DFT results

Compound & Space group & Method & Remark & HSE06 hole injection barrier from GaAs at the lowest-energy surface [eV] \\
\hline
GaCl3(100) surface & P21/c & band alignment (HSE06, as a correction to r2SCAN+rVV10) & about 0.5 eV more on a face of like energy & 3.24 \\